With r²SCAN+rVV10, we obtain for GaCrTe₃ (space group R3m) a density ρ of 5.86 g/cc, an E_compound − E_competing phases of 8 meV atom⁻¹ and an atomization energy per atom of 3.27 eV atom⁻¹.

With r2SCAN, we obtain for SrPt₂AuGa₂ (space group Cmmm) a mean atomic volume of 19.2 Å^3/atom.

As measured, Co2MnO4 (Fd-3m) has a saturation moment per atom of 0.0057 μB (spinel). Calculations on Co2MnO4 (space group Fd-3m) with r2SCAN yield a net spin moment of 0.00 μB per atom.

With r²SCANh, we obtain for LiMnTiI₆ (space group P312) a band gap calculated with the r2SCANh hybrid functional of 1.56 eV and an offset of the lowest direct bandgap above the fundamental bandgap with the r2SCANh hybrid functional of 0.00 eV.

With r2SCAN, we obtain for EuRhPt (space group Imma) a mean atomic volume of 18.7 Å^3/atom.

Calculations on BaCuFeSe3 (space group C2/m) with r2SCAN yield a largest site-resolved magnetic moment of 3.34 Bohr magnetons, a magnetic polarization J of 0.00 T and an energy gain of the FM state over the most stable alternative spin configuration of -193 meV per magnetic atom.

Calculations on Li₃Mn₄AgBi₄ (space group P4̄m2) with r²SCAN+rVV10 yield a formation enthalpy of -0.18 eV atom⁻¹.

With r²SCAN+U, we obtain for Na₂Fe₃F₈ (space group R3̄m) a mean atomic volume of 13.6 Å^3/atom.